Calculated properties

With CCSD(T)//ωB97X-D3(BJ), we obtain for electron-impact ion-pair formation from gas-phase VO₂Cl giving VOCl⁺ and O⁻ (remark: not checked against measurements; some of this molecule's thresholds have a large triples correction) a thermochemical threshold energy at 0 K of 13.08 eV.

With PBE0-D3(BJ)//ωB97X-D3(BJ), we obtain for gas-phase InH₂⁺ production via e⁻ + InH₂(AsH₃) → InH₂⁺ + AsH₃ + 2e⁻ (remark: not checked against measurements) a thermochemical threshold energy at 0 K of 7.01 eV.

Calculations on the gas-phase dissociative electron attachment e⁻ + SnF4(OMe2) → SnF3(OMe2)⁻ (as loosely held pieces) + F with B2GP-PLYP-D3(BJ)//ωB97X-D3(BJ) (remark: not checked against measurements) yield a thermochemical threshold energy at 0 K of 0.93 eV.

With r2SCAN-D4//ωB97X-D3(BJ), we obtain for the gas-phase dissociative electron attachment e⁻ + MoO(OEt) → Mo(OEt) + O⁻ (remark: not checked against measurements) a thermochemical threshold energy at 0 K of 5.30 eV.

Calculations on the gas-phase dissociative electron attachment e⁻ + SnH3(NHtBu) → SnH3⁻ + NHtBu with ωB97M-V//ωB97X-D3(BJ) (remark: not checked against measurements) yield a thermochemical threshold energy at 0 K of 1.02 eV.

Calculations on the gas-phase dissociative electron attachment e⁻ + Hf(NH2)(NMe2) → Hf(NMe2) + NH2⁻ with B2GP-PLYP-D3(BJ)//ωB97X-D3(BJ) (remark: not checked against measurements) yield a thermochemical threshold energy at 0 K of 3.82 eV.

Calculations on the gas-phase dissociative electron attachment e⁻ + SnMeBr → SnBr + CH3⁻ with CCSD(T)//ωB97X-D3(BJ) (remark: not checked against measurements) yield a thermochemical threshold energy at 0 K of 2.29 eV.

With PBE0-D3(BJ)//ωB97X-D3(BJ), we obtain for the gas-phase dissociative ionization e⁻ + Te(NMe2) → Te + NMe2⁺ + 2 e⁻ (remark: not checked against measurements; a ground state's spin is unsure; the ion is taken intact, though it has a lower isomer) a thermochemical threshold energy at 0 K of 10.57 eV.

Calculations on the gas-phase dissociative electron attachment e⁻ + WF3Cl2 → WF2Cl2 + F⁻ with r2SCAN-D4//ωB97X-D3(BJ) (remark: not checked against measurements) yield a thermochemical threshold energy at 0 K of 1.76 eV.

Calculations on the reaction ZrF(OH)(g) + e⁻ → ZrF⁺(g) + OH⁻(g) + e⁻ with r2SCAN-D4//ωB97X-D3(BJ) (remark: not checked against measurements; a ground state's spin is unsure) yield a thermochemical threshold energy at 0 K of 10.59 eV.

Calculations on the gas-phase dissociative ionization e⁻ + NEt → C2H5 + N⁺ + 2 e⁻ (parent molecule: ethylnitrene) with PBE0-D3(BJ)//ωB97X-D3(BJ) (remark: not checked against measurements) yield a thermochemical threshold energy at 0 K of 17.95 eV.

Calculations on the gas-phase dissociative ionization e⁻ + SiCpMe2 → SiCpMe + CH3⁺ + 2 e⁻ with PBE0-D3(BJ)//ωB97X-D3(BJ) (remark: not checked against measurements) yield a thermochemical threshold energy at 0 K of 12.18 eV.